Simulation summary

Task: estimate the r²SCAN+rVV10 result for the Cu(111) surface carrying 13.7 adsorbed bromine atoms per nm², with no termination before adsorption (0.66 nm² cell) (remark: a rebuilt layer, which a real surface needn't reach; from a provisional projection).
Answer: mean ICOHP of the intact back bonds to Cu before the modification (lifted surface Cu bonded to 3 Br of the added atoms) -0.91 eV and mean ICOHP of the intact back bonds to Cu after the modification (lifted surface Cu bonded to 3 Br of the added atoms) -0.74 eV